{"formula": "α-Al2O3", "sg": "R-3c", "case": "interstitial Cu, charge 0, spin 1/2, about C1 symmetry, nucleus: O with 4 Al at 1.84 to 2.10 Å and 1 Cu at 2.35 Å, 2.1 Å from the atom with the most spin", "xc": "HSE06", "remark": "this charge is never the stable one", "smallest-magnitude principal value of the ¹⁷O hyperfine tensor [MHz]": -154, "¹⁷O principal hyperfine coupling constant (middle by magnitude) [MHz]": -154, "principal component of A(¹⁷O) with the largest absolute value [MHz]": -196, "core contribution to the ¹⁷O Fermi contact term [MHz]": 8.62}
{"formula": "baddeleyite-type hafnium(IV) oxide", "case": "Mg replacing Hf (Mg_Hf), charge -1, spin 1/2, about C1 symmetry, nucleus: O with 3 Hf at 2.04 to 2.18 Å, 2.71 Å from the atom with the most spin", "xc": "HSE06", "remark": "this charge is never the stable one", "smallest-magnitude principal value of the ¹⁷O hyperfine tensor [MHz]": -2.10, "¹⁷O principal hyperfine coupling constant (middle by magnitude) [MHz]": -2.47, "principal component of A(¹⁷O) with the largest absolute value [MHz]": -26.6, "core contribution to the ¹⁷O Fermi contact term [MHz]": 6.67}